Simulation summary

Compound & Symmetry & Case & Functional & Calculated electronic band gap [eV] \\
\hline
Sr$_{3}$N$_{2}$ (strontium nitride) & No. 12 & uniaxially strained by +3% along [100], zero transverse strain & DFT-HSE06 & 1.34 \\
MnNi3S4 & P-43m & on the lattice of ZnNi3S4 & DFT-r2SCAN & 0.00 \\
NaMg$_{2}$InSe$_{4}$ & No. 121 & - & DFT-HSE06 & 3.01 \\
MgCdGe2As4 & C2 & I-4 order & DD-r2SCANH & 1.07 \\